First-principles data

## CuAlBr4 [P-42c]
r²SCAN+rVV10 results
ratio of bulk modulus to shear modulus: 1.88
vl: 2.76 km/s
speed of sound (transverse waves): 1.54 km/s
mean sound speed: 1.71 km/s
ΘD: 168 K
theoretical minimum κL: 0.35 W/m·K

## BaAg2SnSe3S [P1], 119Sn Mössbauer spectrum
r²SCAN+rVV10 results
chemical isomer shift of tin relative to SnO2 or CaSnO3: 1.53 mm/s
nuclear quadrupole splitting of Sn: 0.12 mm/s
principal EFG component Vzz at the Sn site: -1.41 ×10²¹ V/m²
asymmetry parameter of the electric field gradient at Sn: 0.33